Calculated properties

HSE run on interstitial N2 in a-InGaZnO with In:Ga:Zn = 2:1:1 (remark: a learned potential made the glass; not checked against measurements; a lower hop is often missed; one hop doesn't show how mobile it is) finished: σ of the lowest single-hop migration energy Em of N2 over void-adjacent sites (q = 0) = 1.27 eV
DD-PBE0 run on interstitial molecular N2 in amorphous gallium zinc oxide (Ga:Zn = 1:1) (remark: a learned potential made the glass; not checked against measurements; a lower hop is often missed; one hop doesn't show how mobile it is) finished: σ of the lowest single-hop migration energy Em of N2 over void-adjacent sites (q = 0) = 0.41 eV